Calculated properties

LAK on r2SCAN geometries gives an O atom (bonded to 1 In and 2 Ga; to 2 In and 1 Ga without the defect; 2.91 Å from the defect) at interstitial H (charge -1; as a hydroxyl; nearest metals Ga at 2.2 Å, In at 2.5 Å, Zn at 2.6 Å, Ga at 2.7 Å and Ga at 2.8 Å) in melt-quenched amorphous InGaZnO₄ (quench rate 3 K/ps) (remark: such values missed their lab check; a learned potential made the glass; it may ionize in a larger cell; metals trap two of the electrons, and in HSE06 such forms are almost never as stable as charge +1; includes a lasting rearrangement of the glass) an oxygen-17 quadrupolar coupling C_Q of 4.88 MHz.